DFT results

TaMoSe₄, sheet; r2SCAN+SOC; density of states within about 0.4 eV of the Fermi level: 0.487 states/eV per atom
LaCo₃Rh₂ [Cmmm, orthorhombic]; r²SCAN; density of states within about 0.4 eV of the Fermi level: 1.071 states/eV per atom; spin polarisation near the Fermi level: -62.03 %; largest spin moment on one atom: 1.923 μB
Ti₂WCo [P4/mmm, tetragonal], neutral V(W), supercell size: 32 atoms; GGA-PBEsol; density of states within about 0.4 eV of the Fermi level: 0.981 states/eV per atom; spin polarisation near the Fermi level: -1.32 %; net spin moment of the cell: 2.18 μB; largest spin moment on one atom: 0.593 μB
Mg₃Y₃RhCuZn [P3, trigonal], neutral V(Y), supercell size: 27 atoms; r2SCAN+SOC; density of states within about 0.4 eV of the Fermi level: 0.703 states/eV per atom